Computed values

Task: estimate the hybrid DFT (HSE06) result for V_O with 2 N substituting for 2 adjacent O, near the amorphous HfO$_{2}$/amorphous SiO$_{2}$ interface (depth in a-HfO$_{2}$ = 1.2 Å, relative to interface 1) (remark: one site in one model; involves a charge at which two N have bonded as N2 or its anion; the defect moves or rebonds away from this site; this method missed its lab check).
Answer: A$_{iso}$(14N) of the atom with the highest spin population, q = +5 13.1 MHz